Computed values

r2SCAN gives MgIrO$_{4}$ (P2$_{1}$/c, monoclinic) a net magnetic moment μ of 0.00 μB/atom.

r2SCAN+rVV10 predicts that Ba7Bi3O2 (I4/mmm) has a net magnetic moment μ of 0.00 μB/atom.